Relaxed structures from a DFT study of SiH2Cl2 adsorbed on Si-terminated NbSi2(10-12) precovered with 7.8 CH3 per nm²

They can include metastable forms and reference structures, such as a clean host or a free molecule. Learned potentials proposed many of the starting structures, and made any amorphous part.

A slab (C12Cl2H38Nb27Si61), relaxed in rev-vdW-DF2 with the first 45 atoms held:
140
Lattice="14.3393 0 0 -4.658 10.7008 0 0 0 27.5" pbc="T T F"
Si 10.837 1.617 6
Si 6.56 2.243 6.037
Si -0.275 5.184 6
Si 9.787 5.81 6.037
Si 2.952 8.751 6
Si -1.325 9.377 6.037
Si 13.782 0.504 6.487
Si 2.67 4.071 6.487
Si 5.897 7.638 6.487
Nb 8.364 0.541 6.881
Si 4.105 1.081 6.863
Nb 11.592 4.108 6.881
Si 7.332 4.648 6.863
Nb 0.479 7.674 6.881
Si 10.559 8.215 6.863
Nb 0.284 2.986 7.313
Nb 3.511 6.553 7.313
Nb 6.738 10.12 7.313
Nb 1.702 0.082 7.744
Nb 4.929 3.648 7.744
Nb 8.156 7.215 7.744
Si 9.119 3.031 7.763
Si -1.993 6.598 7.763
Si 1.234 10.165 7.763
Si 12.238 1.901 8.138
Si 1.126 5.468 8.138
Si 4.353 9.035 8.138
Si 6.803 2.023 8.588
Si 2.526 2.649 8.626
Si 10.03 5.59 8.588
Si 5.753 6.216 8.626
Si -1.082 9.157 8.588
Si 8.981 9.783 8.626
Si 9.748 0.911 9.076
Si -1.364 4.478 9.076
Si 1.863 8.045 9.076
Nb 4.331 0.947 9.47
Si 0.071 1.487 9.451
Nb 7.558 4.514 9.47
Si 3.298 5.054 9.451
Nb 10.785 8.081 9.47
Si 6.525 8.621 9.451
Nb 10.589 3.393 9.901
Nb -0.523 6.96 9.901
Nb 2.704 10.526 9.901
Nb 12.009 0.487 10.293
Si 5.057 3.434 10.335
Si 8.321 6.999 10.317
Nb 4.133 7.644 10.283
Si -2.773 10.597 10.345
Nb 0.913 4.066 10.404
Si 8.194 2.293 10.685
Si 11.423 5.864 10.676
Si 0.327 9.419 10.715
Si 1.747 6.672 11.099
Si 4.953 10.21 11.132
Si 5.967 6.011 11.219
Si 9.161 9.542 11.246
Si 12.836 3.054 11.28
Si 2.666 2.462 11.48
Si 5.627 1.36 11.841
Si 8.916 4.895 11.789
Si -2.161 8.467 11.775
Nb 0.234 1.299 11.988
Nb 3.571 5.026 11.954
Si -0.768 5.438 12.043
Nb 6.734 8.533 11.974
Si 10.38 1.896 12.134
Si 2.546 8.997 12.12
Nb 6.58 3.789 12.38
Nb 9.821 7.31 12.413
Nb 3.314 0.153 12.55
Nb 7.954 0.803 12.77
Nb 11.168 4.44 12.806
Si 4.451 7.581 12.847
Nb 0.178 7.881 12.837
Si 12.048 0.32 12.93
Si 1.294 4.99 13.232
Si 7.424 6.335 13.174
Si -3.733 9.832 13.18
Si 4.238 2.901 13.35
Si -2.184 6.707 13.532
Si 1.035 10.257 13.547
Si 8.87 3.074 13.606
Si 5.244 9.969 13.764
Si 2.456 7.004 13.967
H -1.511 4.03 14.239
Si 13.568 1.641 14.338
H 11.408 2.85 14.453
H 9.567 7.73 14.501
H 6.388 4.317 14.556
C 9.846 8.827 14.638
C 6.683 5.403 14.679
C 12.429 3.135 14.772
C 3.02 0.157 14.883
H 7.654 0.804 14.875
H 1.035 3.169 14.92
H -0.263 7.984 14.926
H 8.895 9.291 14.935
C 6.665 0.25 15.04
C 1.014 4.268 14.991
H 5.757 5.911 14.986
H 2.23 0.889 15.112
C -1.192 7.327 15.052
C 4.122 3.039 15.262
H -1.95 9.898 15.319
H 3.917 0.458 15.44
C 9.204 3.476 15.466
H 4.158 4.113 15.499
H 0.085 4.582 15.479
H 7.4 5.4 15.511
H -3.807 8.801 15.498
H 6.061 0.97 15.606
H 1.858 4.575 15.621
H -0.85 6.465 15.642
C 5.563 9.661 15.634
H 3.204 2.616 15.687
H 9.684 4.45 15.664
H -1.824 7.962 15.688
H 2.288 10.122 15.705
H 4.981 2.565 15.759
H 12.38 3.41 15.837
H 6.304 8.862 15.792
H 9.844 2.685 15.884
C 2.768 6.999 15.855
H 8.244 3.447 16.005
C 13.84 0.953 16.107
H 3.582 6.318 16.149
H 5.949 10.593 16.08
H 0.299 0.208 16.191
H 3.052 8.014 16.17
H 4.639 9.396 16.167
H 1.858 6.719 16.406
H 12.914 0.535 16.534
H -0.214 1.817 16.729
H 3.146 0.794 17.904
Cl 0.229 9.175 17.936
Cl 5.838 1.637 18.571
Si 4.286 0.289 18.702
H 3.969 0.095 20.137

A slab (C12Cl2H38Nb27Si61), relaxed in rev-vdW-DF2 with the first 45 atoms held:
140
Lattice="14.3393 0 0 -4.658 10.7008 0 0 0 27.5" pbc="T T F"
Si 10.837 1.617 6
Si 6.56 2.243 6.037
Si -0.275 5.184 6
Si 9.787 5.81 6.037
Si 2.952 8.751 6
Si -1.325 9.377 6.037
Si 13.782 0.504 6.487
Si 2.67 4.071 6.487
Si 5.897 7.638 6.487
Nb 8.364 0.541 6.881
Si 4.105 1.081 6.863
Nb 11.592 4.108 6.881
Si 7.332 4.648 6.863
Nb 0.479 7.674 6.881
Si 10.559 8.215 6.863
Nb 0.284 2.986 7.313
Nb 3.511 6.553 7.313
Nb 6.738 10.12 7.313
Nb 1.702 0.082 7.744
Nb 4.929 3.648 7.744
Nb 8.156 7.215 7.744
Si 9.119 3.031 7.763
Si -1.993 6.598 7.763
Si 1.234 10.165 7.763
Si 12.238 1.901 8.138
Si 1.126 5.468 8.138
Si 4.353 9.035 8.138
Si 6.803 2.023 8.588
Si 2.526 2.649 8.626
Si 10.03 5.59 8.588
Si 5.753 6.216 8.626
Si -1.082 9.157 8.588
Si 8.981 9.783 8.626
Si 9.748 0.911 9.076
Si -1.364 4.478 9.076
Si 1.863 8.045 9.076
Nb 4.331 0.947 9.47
Si 0.071 1.487 9.451
Nb 7.558 4.514 9.47
Si 3.298 5.054 9.451
Nb 10.785 8.081 9.47
Si 6.525 8.621 9.451
Nb 10.589 3.393 9.901
Nb -0.523 6.96 9.901
Nb 2.704 10.526 9.901
Nb 12.009 0.487 10.293
Si 5.057 3.434 10.335
Si 8.321 6.998 10.317
Nb 4.133 7.644 10.283
Si -2.773 10.597 10.345
Nb 0.913 4.066 10.405
Si 8.194 2.293 10.685
Si 11.423 5.864 10.677
Si 0.327 9.42 10.714
Si 1.748 6.672 11.098
Si 4.953 10.21 11.131
Si 5.967 6.011 11.219
Si 9.16 9.54 11.243
Si 12.835 3.054 11.281
Si 2.666 2.461 11.481
Si 5.624 1.361 11.842
Si 8.917 4.895 11.789
Si -2.16 8.466 11.774
Nb 0.232 1.299 11.989
Nb 3.57 5.025 11.954
Si -0.77 5.438 12.043
Nb 6.734 8.533 11.975
Si 10.38 1.896 12.135
Si 2.547 8.997 12.121
Nb 6.579 3.789 12.379
Nb 9.822 7.309 12.414
Nb 3.312 0.152 12.553
Nb 7.951 0.803 12.768
Nb 11.168 4.441 12.809
Si 4.452 7.581 12.847
Nb 0.179 7.881 12.833
Si 12.049 0.32 12.929
Si 1.292 4.983 13.23
Si 7.424 6.334 13.175
Si -3.736 9.83 13.174
Si 4.238 2.9 13.352
Si -2.181 6.709 13.537
Si 1.032 10.257 13.546
Si 8.868 3.073 13.605
Si 5.242 9.976 13.76
Si 2.456 6.996 13.96
H -1.516 4.029 14.246
Si 13.564 1.639 14.34
H 11.403 2.849 14.46
H 6.374 4.307 14.538
H 9.562 7.725 14.499
C 9.849 8.822 14.629
C 6.681 5.389 14.67
C 12.425 3.132 14.777
C 3.013 0.146 14.889
H 7.636 0.807 14.885
H 1.033 3.168 14.927
H -0.245 7.993 14.911
H 8.903 9.287 14.942
C 1.011 4.268 14.992
H 5.76 5.902 14.986
C -1.173 7.337 15.046
C 6.66 0.234 15.05
H 2.228 0.885 15.115
C 4.128 3.03 15.266
H -1.978 9.889 15.313
H 3.903 0.43 15.466
C 9.195 3.469 15.464
H 4.169 4.102 15.508
H 0.08 4.582 15.478
H 7.401 5.372 15.498
H -3.79 8.796 15.477
H 6.045 0.93 15.634
H 1.853 4.578 15.622
H -0.83 6.477 15.637
C 5.561 9.685 15.63
H 3.211 2.608 15.692
H 9.665 4.445 15.668
H -1.803 7.972 15.683
H 2.302 10.093 15.69
H 4.987 2.548 15.756
H 12.376 3.406 15.843
C 2.771 6.989 15.849
H 6.308 8.893 15.793
H 9.84 2.683 15.884
H 8.234 3.433 16.001
C 13.828 0.936 16.106
H 3.542 6.261 16.146
H 5.941 10.622 16.07
H 0.301 0.207 16.189
H 3.122 7.985 16.154
H 4.639 9.416 16.167
H 1.847 6.769 16.404
H 12.906 0.493 16.517
H -0.25 1.798 16.743
Cl 8.059 7.356 17.619
Cl 11.134 6.001 17.742
H -3.806 8.822 17.953
Si 9.946 7.542 18.414
H 9.846 7.443 19.888

A slab (C12Cl2H38Nb27Si61), relaxed in rev-vdW-DF2 with the first 45 atoms held:
140
Lattice="14.3393 0 0 -4.658 10.7008 0 0 0 27.5" pbc="T T F"
Si 10.837 1.617 6
Si 6.56 2.243 6.037
Si -0.275 5.184 6
Si 9.787 5.81 6.037
Si 2.952 8.751 6
Si -1.325 9.377 6.037
Si 13.782 0.504 6.487
Si 2.67 4.071 6.487
Si 5.897 7.638 6.487
Nb 8.364 0.541 6.881
Si 4.105 1.081 6.863
Nb 11.592 4.108 6.881
Si 7.332 4.648 6.863
Nb 0.479 7.674 6.881
Si 10.559 8.215 6.863
Nb 0.284 2.986 7.313
Nb 3.511 6.553 7.313
Nb 6.738 10.12 7.313
Nb 1.702 0.082 7.744
Nb 4.929 3.648 7.744
Nb 8.156 7.215 7.744
Si 9.119 3.031 7.763
Si -1.993 6.598 7.763
Si 1.234 10.165 7.763
Si 12.238 1.901 8.138
Si 1.126 5.468 8.138
Si 4.353 9.035 8.138
Si 6.803 2.023 8.588
Si 2.526 2.649 8.626
Si 10.03 5.59 8.588
Si 5.753 6.216 8.626
Si -1.082 9.157 8.588
Si 8.981 9.783 8.626
Si 9.748 0.911 9.076
Si -1.364 4.478 9.076
Si 1.863 8.045 9.076
Nb 4.331 0.947 9.47
Si 0.071 1.487 9.451
Nb 7.558 4.514 9.47
Si 3.298 5.054 9.451
Nb 10.785 8.081 9.47
Si 6.525 8.621 9.451
Nb 10.589 3.393 9.901
Nb -0.523 6.96 9.901
Nb 2.704 10.526 9.901
Nb 12.022 0.481 10.305
Si 5.067 3.469 10.337
Si 8.318 7.015 10.325
Nb 4.133 7.614 10.269
Si -2.779 10.582 10.338
Nb 0.913 4.075 10.405
Si 8.204 2.283 10.651
Si 11.436 5.868 10.662
Si 0.322 9.438 10.747
Si 1.744 6.666 11.104
Si 9.193 9.53 11.224
Si 12.873 3.071 11.261
Si 6.001 5.976 11.298
Si 4.963 10.225 11.261
Si 2.663 2.441 11.404
Si 5.617 1.383 11.664
Si 8.887 4.923 11.746
Si -2.154 8.436 11.742
Nb 0.258 1.285 11.983
Nb 3.561 5.024 11.979
Nb 6.755 8.521 11.98
Si 10.395 1.868 12.096
Si -0.765 5.491 12.094
Si 2.729 8.964 12.079
Nb 9.846 7.289 12.396
Nb 3.356 0.114 12.549
Nb 6.559 3.657 12.47
Nb 11.181 4.46 12.74
Nb 7.884 0.979 12.803
Si 4.51 7.521 12.839
Si 12.127 0.388 12.937
Nb 0.164 7.938 12.94
Si -3.672 9.806 13.171
Si 4.096 2.85 13.321
Si 1.279 5.036 13.29
Si 7.459 6.372 13.289
Si 1.184 10.279 13.278
Si 8.996 3.243 13.491
Si -2.188 6.667 13.692
Si 2.486 7.059 13.959
H -1.503 3.981 14.225
Si -0.622 1.665 14.344
Si 6.145 9.538 14.306
H 3.349 0.39 14.447
H 11.489 2.736 14.411
H 9.477 7.719 14.41
H 3.676 10.063 14.381
H 9.374 0.891 14.507
C 6.721 2.173 14.531
H 6.522 3.28 14.635
C 9.842 8.795 14.559
C 12.481 3.067 14.758
H -0.001 8.055 14.835
H 8.921 9.332 14.807
Si -0.695 9.591 14.849
C 4.592 10.526 14.815
H 5.798 1.7 14.857
C 0.856 4.532 15.094
C 6.911 6.016 15.106
C 3.611 2.799 15.18
H 0.727 3.448 15.195
H 7.457 1.997 15.334
H 2.549 2.529 15.252
C 9.34 3.75 15.317
H 6.65 4.977 15.334
H 6.018 6.623 15.306
H 9.95 4.665 15.398
H 10.485 8.727 15.443
H -0.043 5.043 15.457
H 3.761 3.799 15.617
C -2.232 6.406 15.611
H 1.699 4.811 15.739
H 4.174 2.068 15.774
H 9.872 2.942 15.841
H 12.404 3.327 15.825
H 11.983 5.335 15.815
H 7.706 6.324 15.803
C 2.899 7.117 15.822
H 8.401 3.944 15.85
H 4.419 10.562 15.903
H 11.242 6.921 16.047
H 0.556 0.244 16.115
C -0.235 1.002 16.087
H 3.641 6.347 16.086
H -1.333 6.756 16.134
H 3.323 8.105 16.058
C 6.74 9.12 16.072
Cl 0.995 10.258 16.091
H 7.665 8.546 16.172
H 2 6.985 16.442
H 13.21 0.609 16.595
H 5.928 8.553 16.558
Cl -1.91 9.426 16.589
H 6.845 10.063 16.632
H 0.115 1.864 16.681

A slab (C12Cl2H38Nb27Si61), relaxed in rev-vdW-DF2 with the first 45 atoms held:
140
Lattice="14.3393 0 0 -4.658 10.7008 0 0 0 27.5" pbc="T T F"
Si 10.837 1.617 6
Si 6.56 2.243 6.037
Si -0.275 5.184 6
Si 9.787 5.81 6.037
Si 2.952 8.751 6
Si -1.325 9.377 6.037
Si 13.782 0.504 6.487
Si 2.67 4.071 6.487
Si 5.897 7.638 6.487
Nb 8.364 0.541 6.881
Si 4.105 1.081 6.863
Nb 11.592 4.108 6.881
Si 7.332 4.648 6.863
Nb 0.479 7.674 6.881
Si 10.559 8.215 6.863
Nb 0.284 2.986 7.313
Nb 3.511 6.553 7.313
Nb 6.738 10.12 7.313
Nb 1.702 0.082 7.744
Nb 4.929 3.648 7.744
Nb 8.156 7.215 7.744
Si 9.119 3.031 7.763
Si -1.993 6.598 7.763
Si 1.234 10.165 7.763
Si 12.238 1.901 8.138
Si 1.126 5.468 8.138
Si 4.353 9.035 8.138
Si 6.803 2.023 8.588
Si 2.526 2.649 8.626
Si 10.03 5.59 8.588
Si 5.753 6.216 8.626
Si -1.082 9.157 8.588
Si 8.981 9.783 8.626
Si 9.748 0.911 9.076
Si -1.364 4.478 9.076
Si 1.863 8.045 9.076
Nb 4.331 0.947 9.47
Si 0.071 1.487 9.451
Nb 7.558 4.514 9.47
Si 3.298 5.054 9.451
Nb 10.785 8.081 9.47
Si 6.525 8.621 9.451
Nb 10.589 3.393 9.901
Nb -0.523 6.96 9.901
Nb 2.704 10.526 9.901
Nb 12.025 0.481 10.307
Si 5.049 3.453 10.307
Si 8.325 7.023 10.327
Nb 4.127 7.618 10.26
Si -2.778 10.583 10.339
Nb 0.909 4.077 10.409
Si 8.214 2.281 10.67
Si 11.431 5.861 10.675
Si 0.319 9.432 10.746
Si 1.743 6.662 11.102
Si 9.197 9.53 11.23
Si 4.963 10.218 11.248
Si 12.866 3.065 11.264
Si 5.994 6.023 11.268
Si 2.664 2.447 11.415
Si 5.637 1.407 11.703
Si 8.903 4.918 11.721
Si -2.144 8.43 11.748
Nb 0.256 1.279 11.986
Nb 3.579 5.022 11.972
Nb 6.759 8.53 11.982
Si 10.406 1.907 12.128
Si -0.78 5.48 12.09
Si 2.707 8.952 12.066
Nb 6.539 3.76 12.376
Nb 9.849 7.295 12.402
Nb 3.359 0.123 12.55
Nb 7.933 0.894 12.797
Nb 11.169 4.425 12.778
Si 4.506 7.529 12.828
Si 12.128 0.396 12.938
Nb 0.178 7.94 12.932
Si -3.663 9.799 13.177
Si 4.14 2.869 13.321
Si 1.292 5.011 13.267
Si 7.428 6.364 13.277
Si 1.178 10.285 13.288
Si 8.852 3.236 13.509
Si -2.182 6.663 13.71
Si 2.486 7.037 13.952
H -1.471 3.95 14.18
Si 6.205 9.523 14.321
H 3.743 10.032 14.257
H 3.298 0.528 14.396
Si -0.583 1.633 14.356
H 11.551 2.679 14.42
H 6.253 3.116 14.44
H 9.478 7.708 14.416
C 7.254 2.607 14.546
H 9.421 0.852 14.627
H 6.922 1.531 14.605
C 9.865 8.775 14.57
C 12.534 3.049 14.751
H -0.005 8.194 14.84
H 8.955 9.321 14.837
Si -0.742 9.687 14.814
C 4.615 10.468 14.811
H 10.535 4.805 14.9
C 9.658 4.131 15.021
H 0.932 3.312 15.091
C 0.97 4.409 15.059
C 6.854 6.027 15.095
C 3.903 2.825 15.224
H 5.853 6.467 15.209
H 8.89 4.794 15.435
H 6.778 4.972 15.383
H 10.52 8.691 15.443
H 2.887 2.497 15.481
H 0.057 4.829 15.496
H 7.594 2.85 15.562
H 4.065 3.841 15.623
C -2.095 6.475 15.64
H 4.603 2.134 15.713
H 1.824 4.714 15.677
H 12.459 3.342 15.809
H 9.943 3.381 15.774
H 7.529 6.527 15.805
C 2.862 7.103 15.823
H -2.055 5.403 15.875
H 4.342 10.376 15.875
Cl 0.986 10.466 16.013
C -0.246 0.982 16.112
H 3.635 6.373 16.111
H 11.336 6.875 16.115
H -1.228 6.953 16.108
H 3.226 8.113 16.07
C 6.776 9.136 16.102
H 0.486 0.17 16.171
H 7.74 8.634 16.234
H 1.955 6.922 16.417
H 13.167 0.673 16.62
H 5.994 8.501 16.551
Cl -1.892 9.541 16.596
H 0.161 1.834 16.683
H 6.789 10.077 16.674

A slab (C12Cl2H38Nb27Si61), relaxed in rev-vdW-DF2 with the first 45 atoms held:
140
Lattice="14.3393 0 0 -4.658 10.7008 0 0 0 27.5" pbc="T T F"
Si 10.837 1.617 6
Si 6.56 2.243 6.037
Si -0.275 5.184 6
Si 9.787 5.81 6.037
Si 2.952 8.751 6
Si -1.325 9.377 6.037
Si 13.782 0.504 6.487
Si 2.67 4.071 6.487
Si 5.897 7.638 6.487
Nb 8.364 0.541 6.881
Si 4.105 1.081 6.863
Nb 11.592 4.108 6.881
Si 7.332 4.648 6.863
Nb 0.479 7.674 6.881
Si 10.559 8.215 6.863
Nb 0.284 2.986 7.313
Nb 3.511 6.553 7.313
Nb 6.738 10.12 7.313
Nb 1.702 0.082 7.744
Nb 4.929 3.648 7.744
Nb 8.156 7.215 7.744
Si 9.119 3.031 7.763
Si -1.993 6.598 7.763
Si 1.234 10.165 7.763
Si 12.238 1.901 8.138
Si 1.126 5.468 8.138
Si 4.353 9.035 8.138
Si 6.803 2.023 8.588
Si 2.526 2.649 8.626
Si 10.03 5.59 8.588
Si 5.753 6.216 8.626
Si -1.082 9.157 8.588
Si 8.981 9.783 8.626
Si 9.748 0.911 9.076
Si -1.364 4.478 9.076
Si 1.863 8.045 9.076
Nb 4.331 0.947 9.47
Si 0.071 1.487 9.451
Nb 7.558 4.514 9.47
Si 3.298 5.054 9.451
Nb 10.785 8.081 9.47
Si 6.525 8.621 9.451
Nb 10.589 3.393 9.901
Nb -0.523 6.96 9.901
Nb 2.704 10.526 9.901
Nb 12.009 0.487 10.293
Si 5.057 3.434 10.335
Si 8.321 6.998 10.317
Nb 4.133 7.644 10.283
Si -2.773 10.597 10.345
Nb 0.913 4.066 10.405
Si 8.194 2.293 10.685
Si 11.423 5.864 10.677
Si 0.328 9.42 10.714
Si 1.748 6.672 11.098
Si 4.953 10.21 11.132
Si 5.967 6.011 11.219
Si 9.16 9.54 11.242
Si 12.835 3.054 11.281
Si 2.666 2.461 11.48
Si 5.625 1.361 11.842
Si 8.917 4.895 11.789
Si -2.16 8.466 11.774
Nb 0.232 1.3 11.988
Nb 3.57 5.025 11.954
Si -0.77 5.438 12.043
Nb 6.734 8.533 11.975
Si 10.38 1.896 12.135
Si 2.547 8.997 12.121
Nb 6.58 3.789 12.379
Nb 9.822 7.309 12.414
Nb 3.312 0.152 12.552
Nb 7.952 0.803 12.77
Nb 11.168 4.441 12.81
Si 4.453 7.581 12.846
Nb 0.178 7.881 12.833
Si 12.049 0.32 12.929
Si 1.292 4.984 13.231
Si 7.424 6.334 13.175
Si -3.735 9.831 13.173
Si 4.238 2.9 13.352
Si -2.181 6.709 13.537
Si 1.033 10.256 13.546
Si 8.869 3.073 13.604
Si 5.244 9.973 13.761
Si 2.456 6.996 13.96
H -1.517 4.029 14.247
Si 13.565 1.639 14.34
H 11.404 2.849 14.459
H 6.376 4.309 14.541
H 9.562 7.727 14.499
C 9.848 8.824 14.627
C 6.681 5.391 14.671
C 12.425 3.132 14.777
C 3.013 0.146 14.889
H 7.636 0.808 14.886
H 1.034 3.169 14.928
H -0.245 7.991 14.913
H 8.902 9.288 14.938
C 1.011 4.269 14.992
H 5.759 5.903 14.986
C -1.174 7.336 15.047
C 6.66 0.233 15.05
H 2.229 0.885 15.114
C 4.128 3.029 15.266
H -1.978 9.889 15.312
H 3.903 0.43 15.466
C 9.197 3.472 15.463
H 4.171 4.101 15.508
H 0.079 4.583 15.478
H 7.401 5.377 15.5
H -3.793 8.8 15.476
H 6.045 0.928 15.636
H 1.852 4.58 15.622
H -0.834 6.476 15.639
C 5.566 9.675 15.632
H 3.211 2.609 15.691
H 9.668 4.448 15.664
H -1.804 7.974 15.683
H 2.303 10.091 15.689
H 4.986 2.546 15.756
H 12.377 3.405 15.843
C 2.772 6.989 15.848
H 6.304 8.874 15.792
H 9.841 2.685 15.884
H 8.236 3.438 16
C 13.83 0.939 16.106
H 3.543 6.262 16.145
H 5.959 10.607 16.071
H 0.299 0.204 16.189
H 3.123 7.986 16.154
H 4.642 9.418 16.171
H 1.848 6.77 16.403
H 12.906 0.503 16.52
H -0.241 1.8 16.74
Cl 8.192 7.344 17.605
Cl 11.214 5.875 17.774
H -3.619 8.721 17.91
Si 10.082 7.477 18.402
H 9.974 7.42 19.878
